DFT results

compound, case, method, computed band gap [eV], experiment
wurtzite zinc sulfide, on the r2SCAN structure, LAK, 3.3, "band gap = 3.91 eV (2H, 2 K, gap at Gamma)"